V on In's site in Ba3InSe4Br (I4/mcm) was studied in r2SCAN+rVV10 with HSE06 band edges, where its no-phonon line energy for electron trapping by the defect in charge state +1 equals 1.65 eV, its Franck–Condon relaxation energy on electron trapping by the +1 charge state equals 0.61 eV, its average phonon energy ⟨ħω⟩ for electron trapping at a defect of charge +1 equals 22 meV, its lower bound on the Huang–Rhys factor S for electron capture in charge state +1 equals 27.3, its classical electron capture barrier for charge state +1 equals 0.44 eV and its PL peak position for radiative electron capture by the +1 charge state equals 1.03 eV.
Within DFT-HSE06, a lithium interstitial (Li_i) in rutile TiO2 (remark: further charges may be stable) is found to have a zero-phonon transition energy for hole capture by the q = 0 defect of 3.16 eV, a relaxation energy for hole capture in charge state 0 of 0.87 eV, an avg. phonon energy (h⁺ capture at q = 0) of 82 meV, a S (Huang–Rhys, lower bound) for h⁺ capture at q = 0 of 10.7, a classical barrier ΔEb for non-radiative hole capture in the 0 charge state of 1.51 eV and a PL peak position for radiative hole capture by the 0 charge state of 2.29 eV.